Computed values

r²SCAN+rVV10 gives W<sub>2</sub>TiMoTe<sub>8</sub> (tungsten titanium molybdenum telluride) (space group No. 156) (uniaxial [1-100] strain of +0.8%) a DOS within ~0.4 eV of E<sub>F</sub> of 0.220 states/eV per atom, a strain energy of 0.484 meV per atom and a σ (uniaxial, tension positive) of 0.823 GPa.